{"formula": "orthorhombic TiZr2Ge", "sg": "Cmcm, #63", "xc": "PBEsol", "electronic DOS in a window of about ±0.2 eV centered on the Fermi energy [states/eV per atom]": 0.842}
{"formula": "tetragonal PtTa2", "sg": "I4/mcm, #140", "xc": "HSE06", "electronic DOS in a window of about ±0.2 eV centered on the Fermi energy [states/eV per atom]": 0.463}
{"formula": "rhombohedral RhMgCa2O6", "sg": "R-3, #148", "case": "-3.6% (0001) biaxial strain", "xc": "HSE06", "remark": "not the ground state", "theoretical bandgap [eV]": 0.9}
{"formula": "monoclinic WCa2SeO8", "sg": "P2/c, #13", "case": "+0.75% [100] uniaxial strain", "xc": "PET-OMAD-S+D3(BJ) (machine-learned potential)", "V/N [A^3/atom]": 12}